wurtzite ZnO (P63mc), carbon-for-oxygen substitution, charge +3, 1 unpaired electron, C relaxed off the site, like an interstitial beside a vacancy, no free-carrier scattering, 1e20 defects/cm³ by HSE06 (partly with r²SCAN force constants) + T-matrix and Boltzmann transport (remark: the same calculation in r2SCAN missed its lab check on dopants that give free carriers; leaves out scattering by the defect's spin or reorientation; the longest shear waves are probably too slow; rough, as an atom is too loosely held to be harmonic) -> mode-averaged phonon scattering rate at 0.5 THz due solely to defect-induced mass disorder 3.9e-05 ns⁻¹, mode-averaged phonon scattering rate at 1 THz due solely to defect-induced mass disorder 0.00055 ns⁻¹
ZnInGaO4 (R3m), Pt on Ga's site, ordered model, neutral, 1 unpaired electron, 1e20 defects/cm³ by PBEsol (partly with r²SCAN force constants) + T-matrix and Boltzmann transport (remark: the same calculation in r2SCAN missed its lab check; leaves out scattering by the defect's spin or reorientation; the real, disordered material conducts heat much less well) -> mode-averaged phonon scattering rate at 0.5 THz due solely to defect-induced mass disorder 0.022 ns⁻¹, mode-averaged phonon scattering rate at 1 THz due solely to defect-induced mass disorder 0.40 ns⁻¹, mode-averaged phonon scattering rate at 1.5 THz due solely to defect-induced mass disorder 2.8 ns⁻¹, mode-averaged phonon scattering rate at 2 THz due solely to defect-induced mass disorder 11 ns⁻¹, mode-averaged phonon scattering rate at 3 THz due solely to defect-induced mass disorder 29 ns⁻¹, mode-averaged phonon scattering rate at 4 THz due solely to defect-induced mass disorder 36 ns⁻¹
4H-SiC, erbium-for-silicon substitution, 4H polytype, quasi-cubic (k) Si site, charge +1, 2 unpaired electrons, no free-carrier scattering, 1e20 defects/cm³ by PBEsol (partly with r²SCAN force constants) + T-matrix and Boltzmann transport (remark: the same calculation in r2SCAN missed its lab check on dopants that give free carriers; leaves out scattering by the defect's spin or reorientation; rough, as its electronic state depends on the k-points; sensitive to a small gap between the defect's levels) -> mode-averaged phonon scattering rate at 2 THz due solely to defect-induced mass disorder 3.2 ns⁻¹, mode-averaged phonon scattering rate at 3 THz due solely to defect-induced mass disorder 36 ns⁻¹, mode-averaged phonon scattering rate at 4 THz due solely to defect-induced mass disorder 500 ns⁻¹, mode-averaged phonon scattering rate at 6 THz due solely to defect-induced mass disorder 120 ns⁻¹, mode-averaged phonon scattering rate at 8 THz due solely to defect-induced mass disorder 60 ns⁻¹, mode-averaged phonon scattering rate at 12 THz due solely to defect-induced mass disorder 67 ns⁻¹